gaseous SnMe(NMe2), name: (dimethylamido)(methyl)tin / binary-encounter-Bethe (BEB) theory on G0W0 levels//ωB97X-D3(BJ) (remark: not checked against measurements) / electron-impact ionisation rate coefficient for Maxwellian electrons at kT = 2 eV 9.5e-16 m³/s / electron-impact ionisation rate coefficient for Maxwellian electrons at kT = 3 eV 5.8e-15 m³/s / electron-impact ionisation rate coefficient for Maxwellian electrons at kT = 5 eV 3e-14 m³/s / electron-impact ionisation rate coefficient for Maxwellian electrons at kT = 10 eV 1.3e-13 m³/s
gaseous ZnEt(SH), name: ethyl(sulfanyl)zinc / binary-encounter-Bethe (BEB) theory on G0W0 levels//ωB97X-D3(BJ) (remark: not checked against measurements) / electron-impact ionisation rate coefficient for Maxwellian electrons at kT = 2 eV 4.4e-16 m³/s / electron-impact ionisation rate coefficient for Maxwellian electrons at kT = 3 eV 3.3e-15 m³/s / electron-impact ionisation rate coefficient for Maxwellian electrons at kT = 5 eV 2e-14 m³/s / electron-impact ionisation rate coefficient for Maxwellian electrons at kT = 10 eV 9.9e-14 m³/s
gaseous WO2Cl2, name: dichlorodioxotungsten / binary-encounter-Bethe (BEB) theory on Hartree-Fock orbitals with an ωB97M-V threshold (remark: not checked against measurements) / electron-impact ionisation rate coefficient for Maxwellian electrons at kT = 2 eV 8e-17 m³/s / electron-impact ionisation rate coefficient for Maxwellian electrons at kT = 3 eV 1e-15 m³/s / electron-impact ionisation rate coefficient for Maxwellian electrons at kT = 5 eV 9.5e-15 m³/s
gaseous GeCl3(OPh), name: trichloro(phenoxy)germane / binary-encounter-Bethe (BEB) theory on G0W0 levels//ωB97X-D3(BJ) (remark: not checked against measurements) / electron-impact ionisation rate coefficient for Maxwellian electrons at kT = 2 eV 6.3e-16 m³/s / electron-impact ionisation rate coefficient for Maxwellian electrons at kT = 3 eV 5.3e-15 m³/s / electron-impact ionisation rate coefficient for Maxwellian electrons at kT = 5 eV 3.5e-14 m³/s / electron-impact ionisation rate coefficient for Maxwellian electrons at kT = 10 eV 1.9e-13 m³/s
gaseous BMeCl2, name: dichloro(methyl)borane / binary-encounter-Bethe (BEB) theory on G0W0 levels//ωB97X-D3(BJ) (remark: not checked against measurements) / electron-impact ionisation rate coefficient for Maxwellian electrons at kT = 2 eV 1.6e-16 m³/s / electron-impact ionisation rate coefficient for Maxwellian electrons at kT = 3 eV 1.7e-15 m³/s / electron-impact ionisation rate coefficient for Maxwellian electrons at kT = 5 eV 1.3e-14 m³/s / electron-impact ionisation rate coefficient for Maxwellian electrons at kT = 10 eV 7.7e-14 m³/s
gaseous SiH2(NiPr2), name: (diisopropylamido)dihydridosilicon / binary-encounter-Bethe (BEB) theory on G0W0 levels//ωB97X-D3(BJ) (remark: not checked against measurements) / electron-impact ionisation rate coefficient for Maxwellian electrons at kT = 2 eV 9.1e-16 m³/s / electron-impact ionisation rate coefficient for Maxwellian electrons at kT = 3 eV 5.9e-15 m³/s / electron-impact ionisation rate coefficient for Maxwellian electrons at kT = 5 eV 3.5e-14 m³/s / electron-impact ionisation rate coefficient for Maxwellian electrons at kT = 10 eV 1.7e-13 m³/s
gaseous ZrCl2(NMe2)2, name: dichlorobis(dimethylamido)zirconium / binary-encounter-Bethe (BEB) theory on G0W0 levels//ωB97X-D3(BJ) (remark: not checked against measurements) / electron-impact ionisation rate coefficient for Maxwellian electrons at kT = 2 eV 7.8e-16 m³/s / electron-impact ionisation rate coefficient for Maxwellian electrons at kT = 3 eV 6.2e-15 m³/s / electron-impact ionisation rate coefficient for Maxwellian electrons at kT = 5 eV 4e-14 m³/s / electron-impact ionisation rate coefficient for Maxwellian electrons at kT = 10 eV 2e-13 m³/s
gaseous GeH3Me, name: methylgermane / binary-encounter-Bethe (BEB) theory on G0W0 levels//ωB97X-D3(BJ) (remark: not checked against measurements) / electron-impact ionisation rate coefficient for Maxwellian electrons at kT = 2 eV 1.5e-16 m³/s / electron-impact ionisation rate coefficient for Maxwellian electrons at kT = 3 eV 1.5e-15 m³/s / electron-impact ionisation rate coefficient for Maxwellian electrons at kT = 5 eV 1.1e-14 m³/s / electron-impact ionisation rate coefficient for Maxwellian electrons at kT = 10 eV 5.9e-14 m³/s
gaseous MoCpCl2, name: dichloro(cyclopentadienyl)molybdenum / binary-encounter-Bethe (BEB) theory on G0W0 levels//ωB97X-D3(BJ) (remark: not checked against measurements) / electron-impact ionisation rate coefficient for Maxwellian electrons at kT = 2 eV 9.5e-16 m³/s / electron-impact ionisation rate coefficient for Maxwellian electrons at kT = 3 eV 6.8e-15 m³/s / electron-impact ionisation rate coefficient for Maxwellian electrons at kT = 5 eV 3.9e-14 m³/s / electron-impact ionisation rate coefficient for Maxwellian electrons at kT = 10 eV 1.9e-13 m³/s
gaseous LaCl3, name: lanthanum trichloride / binary-encounter-Bethe (BEB) theory on G0W0 levels//ωB97X-D3(BJ) (remark: not checked against measurements) / electron-impact ionisation rate coefficient for Maxwellian electrons at kT = 2 eV 3.9e-16 m³/s / electron-impact ionisation rate coefficient for Maxwellian electrons at kT = 3 eV 3.6e-15 m³/s / electron-impact ionisation rate coefficient for Maxwellian electrons at kT = 5 eV 2.4e-14 m³/s / electron-impact ionisation rate coefficient for Maxwellian electrons at kT = 10 eV 1.2e-13 m³/s
gaseous IrF2(OH), name: difluoro(hydroxo)iridium / binary-encounter-Bethe (BEB) theory on G0W0 levels//ωB97X-D3(BJ) (remark: not checked against measurements) / electron-impact ionisation rate coefficient for Maxwellian electrons at kT = 2 eV 1.6e-16 m³/s / electron-impact ionisation rate coefficient for Maxwellian electrons at kT = 3 eV 1.5e-15 m³/s / electron-impact ionisation rate coefficient for Maxwellian electrons at kT = 5 eV 1.1e-14 m³/s / electron-impact ionisation rate coefficient for Maxwellian electrons at kT = 10 eV 6e-14 m³/s
gaseous Ti(C5Me5)(OMe), name: methoxo(pentamethylcyclopentadienyl)titanium / binary-encounter-Bethe (BEB) theory on G0W0 levels//ωB97X-D3(BJ) (remark: not checked against measurements) / electron-impact ionisation rate coefficient for Maxwellian electrons at kT = 2 eV 2.3e-15 m³/s / electron-impact ionisation rate coefficient for Maxwellian electrons at kT = 3 eV 1.2e-14 m³/s / electron-impact ionisation rate coefficient for Maxwellian electrons at kT = 5 eV 6.1e-14 m³/s / electron-impact ionisation rate coefficient for Maxwellian electrons at kT = 10 eV 2.8e-13 m³/s